{"compound": "delafossite copper indium oxide", "space_group": "R3̄m, rhombohedral", "system": "(0001) plane strained biaxially by +2.25%", "method": "PBE", "relative change in the (0001) interplanar spacing [%]": -1.369}
{"compound": "trigonal Ti₂Nb₃VN₆", "space_group": "P3m1, trigonal", "system": "(0001) plane strained biaxially by +2%", "method": "PBEsol", "relative change in the (0001) interplanar spacing [%]": -2.063}
{"compound": "rhombohedral TaVCSi", "space_group": "R3m, rhombohedral", "system": "(0001) plane strained biaxially by +0.75%", "method": "PBE", "relative change in the (0001) interplanar spacing [%]": -0.843}
{"compound": "layered LiCoO2", "space_group": "R-3m", "system": "+3% biaxial strain in the (0001) plane", "method": "PBE", "relative change in the (0001) interplanar spacing [%]": -1.742}
{"compound": "hexagonal ZrMoS₄", "space_group": "P6̄m2, hexagonal", "system": "(0001) plane strained biaxially by -2.4%", "method": "PBE+D3(BJ)", "relative change in the (0001) interplanar spacing [%]": 0.757}
{"compound": "Hf3N2", "space_group": "R3m", "system": "+1.5% biaxial strain in the (0001) plane", "method": "PBE", "relative change in the (0001) interplanar spacing [%]": -1.052}
{"compound": "hexagonal CrFeNi₂P₂", "space_group": "P6̄2m, hexagonal", "system": "(0001) plane strained biaxially by -3%", "method": "PBE", "relative change in the (0001) interplanar spacing [%]": 3.107}
{"compound": "rhombohedral Zn₂NCl", "space_group": "R3m, rhombohedral", "system": "(0001) plane strained biaxially by +1%", "method": "PBE+D3(BJ)", "relative change in the (0001) interplanar spacing [%]": -0.554}